formula & space group & functional & result \\
\hline
C19H14O2 & P-1 & r2SCAN+rVV10 shifted to the HSE06 gap & refractive index in the long-wavelength limit 1.81; high-frequency relative permittivity 3.28; real part of the complex refractive index at 589 nm 1.86; long-wavelength birefringence 0.256; birefringence (λ = 589 nm) 0.287; Abbe coefficient 21 \\
F9 Sr4 & I4/mmm & r2SCAN shifted to the HSE06 gap & refractive index in the long-wavelength limit 1.78; high-frequency relative permittivity 3.17; real part of the complex refractive index at 589 nm 2.05; long-wavelength birefringence 0.480; birefringence (λ = 589 nm) 1.428; threshold energy for direct absorption of 1 per micrometer 1.68 eV \\